Calculated properties

| formula | space group | system | method | remark | result | measured |
|---|---|---|---|---|---|---|
| Ce₂NAs | P3m1 | using the Y₂NAs cell parameters | r²SCAN | - | DOS within ~0.2 eV of EF 0.818 states/eV per atom; average band velocity magnitude at EF 0.648 10⁵ m/s; near-EF spin polarization 99.50 %; max. atomic spin moment ms 0.885 Bohr magnetons | - |
| MgY2NiAg | Cmmm | +1.5% biaxial strain in the (100) plane | BLYP | doubtful | DOS within ~0.2 eV of EF 0.776 states/eV per atom | - |
| Hf₃Zr₂C₂N₃ | R3m | (0001) biaxial strain, ε = -1.6% | PBE | - | DOS within ~0.2 eV of EF 0.237 states/eV per atom; E(ε) − E(0) 10.54 meV/atom; mean biaxial stress (tension positive) -8.563 GPa | - |
| simple cubic antimony | - | - | r²SCAN | - | DOS within ~0.2 eV of EF 0.453 states/eV per atom; average band velocity magnitude at EF 16.40 10⁵ m/s | - |
| Ta2Nb3N5 | C2/m | at 12 GPa | r²SCAN | - | DOS within ~0.2 eV of EF 0.331 states/eV per atom | - |
| HfZr2Ti2N5 | I4/mmm | -1.2% biaxial strain in the (110) plane | PBE | - | DOS within ~0.2 eV of EF 0.408 states/eV per atom; E(ε) − E(0) 6.417 meV/atom; mean biaxial stress (tension positive) -7.527 GPa | - |
| Zr2Ti2CrN5 | Immm | - | PBEsol | - | DOS within ~0.2 eV of EF 0.394 states/eV per atom; near-EF spin polarization 4.54 %; max. atomic spin moment ms 2.484 Bohr magnetons | - |
| CoNiSb₂ | P4mm | - | r²SCAN | - | DOS within ~0.2 eV of EF 0.792 states/eV per atom; average band velocity magnitude at EF 3.177 10⁵ m/s | - |
| WVSe2Te2 | - | sheet, +1.5% uniaxial strain along a shortest lattice vector | PBEsol | - | DOS within ~0.2 eV of EF 0.510 states/eV per atom; E(ε) − E(0) 1.340 meV/atom; in-plane uniaxial stress (+ tensile, − compressive) 0.607 N/m | - |
| bcc iron | - | - | PBE | - | DOS within ~0.2 eV of EF 0.934 states/eV per atom; average band velocity magnitude at EF 4.195 10⁵ m/s; near-EF spin polarization 45.41 %; max. atomic spin moment ms 2.137 Bohr magnetons | ordered moment 2.175 μB (α, for Fe, 300 K, spin moment) |
| Pd₃NiGe₂Si₂ | Pm | (001) biaxial strain, ε = +1% | PBEsol | - | DOS within ~0.2 eV of EF 0.257 states/eV per atom; E(ε) − E(0) 1.925 meV/atom; mean biaxial stress (tension positive) 2.152 GPa | - |
| L10 NiFe | P4/mmm | +5.4% shear strain between [110] and [001] | PBEsol | - | DOS within ~0.2 eV of EF 0.645 states/eV per atom; average band velocity magnitude at EF 4.483 10⁵ m/s; near-EF spin polarization -32.06 %; max. atomic spin moment ms 2.530 Bohr magnetons; E(ε) − E(0) 14.46 meV/atom; shearing stress (τ) 7.870 GPa | unstrained Fe0.5Ni0.5 (alloy, Fm-3m): ordered moment 2.54 μB (single crystal, for Fe, 300 K, disordered, neutron scattering) |
| MnCo₄Ni₃ | P-4m2 | (100) biaxial strain, ε = -1.5% | PBEsol | - | DOS within ~0.2 eV of EF 0.975 states/eV per atom; near-EF spin polarization -22.42 %; max. atomic spin moment ms 2.946 Bohr magnetons; E(ε) − E(0) 4.301 meV/atom; mean biaxial stress (tension positive) -4.420 GPa | - |
| Hf₄CN₃ | R-3m | - | PBE | - | DOS within ~0.2 eV of EF 0.271 states/eV per atom | - |
| RuPd₂NiGe₂ | P-4m2 | - | LAK | - | DOS within ~0.2 eV of EF 0.681 states/eV per atom | - |
| LaAuIn | P-62m | - | WC | - | DOS within ~0.2 eV of EF 0.501 states/eV per atom | - |